First-principles data

Crystal  Space group  Theory  Theoretical band gap [eV]
BeHg<sub>3</sub>S<sub>4</sub>  #121  GGA-PBEsol  0.4